First-principles data

Q: What does r2SCAN+rVV10 give for RbYS2 (R-3m)?
A: The shear modulus is 30 GPa and the elastic modulus is 75 GPa.

Q: What does DFT-r2SCAN give for a (211)-oriented Mo2OsAs7 surface (I4/mmm) (remark: on (211), next to Mo)?
A: The H2 dissociation barrier relative to the adsorbed molecule at the r2SCAN level is 0.22 eV, the E_TS for H2 dissociation in r2SCAN is -0.26 eV and the r2SCAN dissociative adsorption energy of H2 (adjacent fragments) is -0.30 eV.